With r²SCAN, we obtain for Zr_i in amorphous Ni₅₅W₄₅ (relaxed from the largest voids, mean over sites) (remark: a learned potential made the glass) a q_Bader(Zr) at the energy minimum of 1.51 e, a V_Bader(Zr) at the energy minimum of 12.3 Å3, a local moment on the Zr atom at its resting site of 0 Bohr magnetons and a distance from Zr to its nearest neighbor at rest of 2.52 Å.
Calculations on La on Hf's site next to Ta on Hf's site in monoclinic HfO2 (space group P21/c) (charge +1, spin 1/2, about C1 symmetry, nucleus: Hf with 7 O at 2.00 to 2.42 Å, 2.09 Å from the atom with the most spin) with r2SCAN on HSE06 geometries yield a Voronoi atomic spin population ρ of -0.012 electrons.
With r2SCAN on HSE06 geometries, we obtain for Pb on Zn's site in wurtzite ZnO (space group P63mc) (charge +1, spin 1/2, about C3v symmetry, nucleus: Zn with 4 O at 1.95 to 2.00 Å, 3.32 Å from the atom with the most spin, mean of 3 alike) a quadrupole coupling constant of ⁶⁷Zn of 9.97 MHz and a Voronoi atomic spin population ρ of 0.001 electrons.
Calculations on a recoiling N atom in GaN (space group P63mc) (wurtzite structure, bonded to 4 Ga, 192-atom cell at 0 K, kicked about 3° off the line of one of its bonds, away from that neighbour, 68° from pointing at a bonded neighbour, 107° from the c axis, on a line that passes 1.4 Å from the N atom 4.3 Å ahead, one trajectory after a recoil of 17.2 eV) with HSE06 on r2SCAN geometries (remark: not checked against measurements) yield a stored energy E_stored of the displacement damage after structural relaxation of 8.01 eV.
With HSE, we obtain for the point defect Sr_Al in gallium aluminum phosphide (GaAl₃P₄) (space group P4̄3m) (an ordered alloy) a Sr–P nearest-neighbour bond length for charge +1 of 2.82 Å, an off-center displacement of Sr (charge state +1) of 0.49 Å, a Sr–P nearest-neighbour bond length for charge 0 of 2.78 Å and an off-center displacement of Sr (charge state 0) of 0.41 Å.
Calculations on an O atom (bonded to 1 In and 2 Ga; 2.43 Å from the defect) at interstitial H (charge -1; as a hydroxyl; nearest metals Ga at 2.4 Å, Ga at 2.6 Å, In at 2.7 Å, Ga at 2.9 Å and In at 2.9 Å) in amorphous oxide of In and Ga in the atomic ratio 1:2 with LAK on r2SCAN geometries (remark: such values missed their lab check; a learned potential made the glass; metals trap two of the electrons, and in HSE06 such forms are almost never as stable as charge +1; includes a lasting rearrangement of the glass) yield a ¹⁷O quadrupolar coupling constant C_Q of 4.02 MHz.
Calculations on oxidation of the Si-H bond of SiH₂(NH₂)-H by the HO₂⁻ anion in aqueous solution, SiH₂(NH₂)-H modelling H-rich nitride or polysilazane (3 further explicit waters, etchant at 1 mol/L, multistep oxidation) with ωB97M-V/SMD//B3LYP-D4 (remark: this method missed its lab check; no saddle was found, so a constrained structure stands in for it) yield an electronic energy of transition state 1 (silicon–oxygen bond formation) referenced to the infinitely separated reactants of -20.5 kJ mol⁻¹.
Calculations on an O atom (bonded to 1 In, 1 Ga and 2 Zn; 3.43 Å from the defect) at interstitial H (charge +1; as a hydroxyl; nearest metals Ga at 2.4 Å, Zn at 2.4 Å, Zn at 2.7 Å, In at 3.0 Å and In at 3.2 Å) in amorphous In-Ga-Zn oxide (In:Ga:Zn = 3:1:1) with LAK on r2SCAN geometries (remark: such values missed their lab check; a learned potential made the glass) yield a ¹⁷O quadrupolar coupling constant C_Q of -1.80 MHz.
With r2SCAN on r2SCAN+rVV10 geometries, we obtain for a free-standing (101) slab of tetragonal (P42/nmc) ZrO₂ with 6 cation layers (indexed on a 3.6 × 3.6 × 5.2 Å cell, with 2 H2O taken up on each face, doped with 1 Si for Zr per 45 Å² cell, dopants in the outermost cation layer) (remark: not checked against measurements; sensitive to the arrangement of H) a change in vacuum-level offset upon doping (face nearer the dopants minus far face) of 0.09 eV.
With LC-ωPBE, we obtain for a germanium dangling bond back-bonded to three germanium atoms near the interface of GeO₂ with Ge(001) (1.5 Å into the Ge from interface 2, total charge 0, reaction: Ge• + HF → Ge-F + H) (remark: one path at one site in one model; the released atom ends up bonded, not free; not checked against measurements) an E_a,fwd of 1.93 eV, a back-reaction barrier, E_b,rev of 0.88 eV and an energy of reaction (final minus initial state) of 1.05 eV.
Calculations on an In atom (bonded to 6 O; 2.65 Å from the defect) at an O vacancy holding one H (charge -1; as H on metal; the missing O was bonded to 3 In and 1 Ga; nearest metals Ga at 1.9 Å, In at 2.4 Å, In at 2.6 Å, In at 2.7 Å and In at 3.1 Å) in amorphous In-Ga oxide (In:Ga = 1:1) with r²SCAN (remark: not checked against measurements; a learned potential made the glass; it may ionize in a larger cell; metals trap two of the electrons, and in HSE06 such forms are almost never as stable as charge +1; includes a lasting rearrangement of the glass; without the cell's charged background, about 0.2 eV higher per unit of positive charge; with the core hole its sign may differ) yield an In 1s binding energy shift in the initial-state approximation, relative to the In mean in the pristine film of 0.43 eV and an initial-state indium 1s core-electron binding energy minus that of the same atom without the defect of 0.32 eV.
Calculations on CH₃OH* dissociation to CH₃O* and H* on the Ru(0001) surface at a Cp precoverage of 1.3 nm⁻² (1.59 nm² cell) with r2SCAN+rVV10//rev-vdW-DF2 (remark: the same calculation in rev-vdW-DF2 missed its lab check on clean surfaces' barriers; any barrier to entering the layer is left out) yield a transition-state energy relative to the gas-phase reactant of -0.16 eV.
With transition-state theory on rev-vdW-DF2//r2SCAN+rVV10, we obtain for the reaction B-N-H* + AlMe3 → B-N-AlMe2* + CH4 (next cycle's ligand exchange; following N-H* + BCl3 → N-BCl2* + HCl and then N-BCl2* + NH3 → N-BCl(NH2)* + HCl and then N-BCl(NH2)* + NH3 → N-B(NH2)2* + HCl; the grafted B is bonded to one NH of the surface) on β-phase Si₃N₄(0001) at coverages of 6.0 NH₂ nm⁻² and 6.0 NH nm⁻² (1.50 nm² cell) (remark: r2SCAN+rVV10 missed its lab check on barriers) a base-10 log of the elementary-step rate constant, in s⁻¹, from the adsorbed initial state at 400 °C of 5.0.
Calculations on gaseous AlH (name: aluminium monohydride) with binary-encounter-Bethe (BEB) theory on G0W0 levels//ωB97X-D3(BJ) (remark: not checked against measurements) yield an electron collisional ionisation rate coefficient in a Maxwellian plasma with kT_e = 2 eV of 6.6e-16 m³/s, an electron collisional ionisation rate coefficient in a Maxwellian plasma with kT_e = 3 eV of 3.5e-15 m³/s, an electron collisional ionisation rate coefficient in a Maxwellian plasma with kT_e = 5 eV of 1.5e-14 m³/s and an electron collisional ionisation rate coefficient in a Maxwellian plasma with kT_e = 10 eV of 5.4e-14 m³/s.
With r2SCAN (VASP), we obtain for Ir solute atom at an Au lattice site, coherent TB on (111), in gold (space group Fm3̄m) an iridium Bader net charge at the nearest site to the fault plane of 0.0 e, a minimum Ir–Au separation for the site nearest the fault plane of 2.881 Å, an off-center displacement of Ir at the site closest to the fault plane of 0.00 Å, a Bader charge of Ir far from the fault of 0.0 e, a shortest nearest-neighbour distance d(Ir–Au) at a site remote from the fault of 2.873 Å and an off-site shift Δr(Ir) at a site remote from the fault of 0.00 Å.
Calculations on R3m InGaZnO₄ with 11.1% of the Zn atoms replaced by B (1.4×10²¹ cm⁻³) (crystal with Ga and Zn in separate layers, periodic array of neutral dopants, at the undoped r2SCAN lattice, site symmetry m, no spin-orbit coupling) with r²SCAN (remark: not checked against measurements; another form is close in energy, and other methods may prefer it) yield a number of free electrons per dopant atom of 1.
Calculations on randomly placed In atoms on Cu sites in Cu (space group Fm-3m) (5.8 per 100 lattice sites) with GGA-PBEsol yield a N(E_F) of 0.29 states/(eV atom).
Calculations on indium nitride (space group P6₃mc) (wurtzite structure, in tension along [10-10], other stresses relaxed) with r²SCAN yield a lateral strain normal to both the tensile axis and [1̄21̄0] at 15% elongation of -5.7 %, a lateral strain normal to both the tensile axis and [1̄21̄0] at 16.2% elongation of -7.1 %, a lateral strain normal to both the tensile axis and [1̄21̄0] at 16.9% elongation of -7.9 % and a lateral strain normal to both the tensile axis and [1̄21̄0] at 17.2% elongation of -9.1 %.
With DD-PBE0 on HSE06 geometries, we obtain for the F_O–Vac_O center in hexagonal lanthanum oxide (space group P3̄m1) (charge -3, spin 1, on the O site with 6 La at a mean 2.73 Å and the O site with 4 La at a mean 2.39 Å, about C1 symmetry, nucleus: La with 6 O at 2.41 to 2.94 Å, 3.71 Å from the atom with the most spin) (remark: hardly checked against measurements for such a metal; the ground state is unsure; the orbital term is left out, and may be large; the isotropic part lacks core polarization) a ¹³⁹La Fermi contact hyperfine coupling of -12.8 MHz and a b(¹³⁹La) (A∥ = a_iso + 2b) of -3.36 MHz.
With r2SCAN on r2SCAN+rVV10 geometries, we obtain for the reaction Si-Si + CH3OH → Si-OCH3 + H-Si of one molecule with one Si-Si bond in amorphous SiC:H with a hydrogen content of 42 at.% (simulation cell Si₄₀C₄₄H₆₀) (lowest found in a search over such bonds) (remark: the same calculation in r2SCAN+rVV10 missed its lab check on reaction energies; the glass is a bond-switching model) a ΔE_rxn (vs. free molecule + empty glass, negative = favourable) of -0.01 eV.
With r²SCAN, we obtain for an O atom (bonded to 1 In, 1 Ga and 1 Zn; 3.44 Å from the defect) at interstitial H (charge -1; as a hydroxyl; nearest metals Zn at 2.3 Å, Zn at 2.4 Å, Ga at 2.6 Å, In at 2.6 Å and In at 3.0 Å) in amorphous indium gallium zinc oxide with an atomic ratio of In:Ga:Zn = 1:3:2 (remark: not checked against measurements; a learned potential made the glass; metals trap two of the electrons, and in HSE06 such forms are almost never as stable as charge +1; without the cell's charged background, about 0.2 eV higher per unit of positive charge; with the core hole its sign may differ) an O 1s binding energy shift in the initial-state approximation, relative to the O mean in the pristine film of -0.30 eV and an initial-state oxygen 1s core-electron binding energy minus that of the same atom without the defect of 0.04 eV.
With rev-vdW-DF2, we obtain for the band of the antisymmetric Si-C stretch of C bonded to four Si (mixed with the rock of SiH3 bonded to C; the lower in wavenumber of 2 such; 2 modes per cell) at the reacting site after the step Si2H6(g) → SiH3* + SiH3* (at the two atoms of one dimer (bare Si and bare C)) on Si(001)-(2×1):H surface (termination intact outside the sites involved) (2.4 nm² cell) (remark: not checked against measurements; the product may have lower forms; less sure, as it couples to atoms that were held) an I_IR per cell (E ⊥ surface) of 0.8 km/mol.
Calculations on Cr on Hf's site in HfZrO4 (space group Pc) (polar orthorhombic phase, Hf and Zr in alternate (001) planes, charge -2, spin 2, about C1 symmetry) with r2SCAN on HSE06 geometries yield a total spin population on the Cr atoms of 3.68 electrons, a total spin population on the Hf atoms of 0.03 electrons, a total spin population on the O atoms of 0.23 electrons and a total spin population on the Zr atoms of 0.06 electrons.
Calculations on F on O's site next to Mg on Zr's site in monoclinic ZrO2 (space group P21/c) (charge 0, spin 1/2, on the O site with 3 Zr at a mean 2.09 Å, about C1 symmetry) with DD-PBE0 on HSE06 geometries (remark: this charge is never the stable one) yield a total spin population on the F atoms of 0.00 electrons, a total spin population on the Mg atoms of 0.00 electrons, a total spin population on the O atoms of 1.03 electrons and a total spin population on the Zr atoms of -0.03 electrons.